DFT results

## ordered GeSe0.75S0.25 (P-1), Sb dopant on a Ge site (SbGe), an ordered alloy, on the 2i site with 1 S + 2 Se neighbours at a mean 2.53 Å
HSE06 results
remark: this method missed its lab check
E(+/-) - E_VBM: 1.15 eV
E_CBM - E(+/-): 0.32 eV

## a 5-atom Sn cluster on a free monolayer of MoS2, with one top S in 16 missing, lowest heaped or upright form
r2SCAN+rVV10 results
shortest Sn-Sn distance in the cluster: 2.84 angstrom
distance to the nearest surface S atom: 2.63 angstrom
net Bader charge of the cluster: 1.10 e
total Hirshfeld spin moment of the cluster: 0.0 μB
E_adh, frozen free-cluster reference (positive = bound): 4.88 eV

## HfO2 in the antipolar Pbca structure with a cation-site Ce doping level of 12.5%, clamped to the polar phase's (001) plane at +2% biaxial strain, in its own lowest orientation, one quasi-random Hf28Ce4O64 cell
r2SCAN results
remark: not checked against measurements
short lattice constant of the pseudocubic cell: 4.989 angstrom
intermediate pseudo-cubic cell parameter: 5.187 angstrom
pseudocubic long-axis length: 5.395 angstrom

## amorphous Si3N4 with 4.3 NH2 and 4.3 NH per nm², band of the antisymmetric C-H stretch of CH3 bonded to Si (6 modes per cell) at the reacting site after the step N-H* + SiMe3(NMe2) → N-SiMe3* + HNMe2, 1.2 nm² cell
r2SCAN+rVV10 results
remark: such values missed their lab check in r2SCAN+rVV10; one small patch, and a learned potential made the glass; the product may have lower forms
intensity-weighted centroid of the harmonic frequencies: 3086 cm⁻¹
Morse-estimated fundamental ν_01: 2958 cm⁻¹
ν̃_harm with H replaced by ²H: 2282 cm⁻¹

## AlSb (F-43m) with Si on 6.25% of the Sb sites (1.1×10²¹ cm⁻³), periodic array of neutral dopants, at the undoped r2SCAN+rVV10 lattice, no spin-orbit coupling
TASK on r2SCAN geometries results
remark: not checked against measurements
rigid-band Fermi energy measured downward from the valence band edge of the dopant-free host at matched hole density: 0.283 eV
D(E_F) for rigid bands of the pure host at matched hole density: 5.9e+21 per eV per cm³

## reaction SiH2I2* → SiHI2* + H* on Si-terminated tetragonal MoSi2(112) precovered with 1.8 C6H6 per nm², 1.65 nm² cell
r2SCAN+rVV10//rev-vdW-DF2 results
remark: the same calculation in rev-vdW-DF2 missed its lab check on clean surfaces' barriers; the clean surface was searched harder than the layer; the clean surface's cell may differ in width
ΔE_a,app (covered − clean), with gas-phase reference states: 0.02 eV

## tetragonal rutile tin(IV) oxide, Fe dopant on a Sn site (FeSn), net spin 3 μB at charge +1 and 4 μB at charge 0
DD-r2SCAN results
remark: such values missed their lab check
vertical emission energy for recombination of a conduction band electron with the defect in charge state +1: 2.26 eV
optical ionization energy (vertical) for electron detrapping from charge 0: 3.89 eV
E_em^vert (h⁺ capture, initial q = 0): 0.10 eV
vertical photoionisation energy for hole release from charge state +1: 1.73 eV

## bromellite (beryllium monoxide), defect pair of a Li dopant on a Be site and a Li dopant on a Be site (LiBe–LiBe), in its lowest form at each charge
HSE06 results
remark: not checked against measurements
E_f(strained) − E_f(unstrained) for q = +1 at E_F = E_VBM, hydrostatic ΔV/V_0 = -1.5%: 256 meV
E_f(strained) − E_f(unstrained) for q = +1 at E_F = E_VBM, hydrostatic ΔV/V_0 = +1.5%: -262 meV
E_form(ε_biax = -2%) − E_form(ε_biax = 0), (001) plane, q = +1, E_F = E_V: 389 meV
E_form(ε_biax = +2%) − E_form(ε_biax = 0), (001) plane, q = +1, E_F = E_V: -405 meV
change in defect formation energy at -1% strain under uniaxial stress along [100] for charge state +1, most favorable orientation, Fermi level at the VBM: -30 meV
change in defect formation energy at +1% strain under uniaxial stress along [100] for charge state +1, most favorable orientation, Fermi level at the VBM: -132 meV